* CuAgHgSnS<sub>4</sub> (space group I-4, no. 82), +1.5% equibiaxial strain in (001): DFT-PBEsol theoretical band gap 0.00 eV
* K2HgSnSe4 (space group I-42m), +3% biaxial strain in the (001) plane: SG4 theoretical band gap 1.56 eV [experiment: unstrained K2HgSnSe4 (tetragonal): band gap 2.01 eV]